Calculations on Al3In3P4As2 (space group Cm) with HSE06 (remark: doubtful: it includes the strain energy of another functional's geometry) yield a mixing energy relative to In₃P₂As and Al₃P₂As in the Cm structure of 17.06 meV/atom.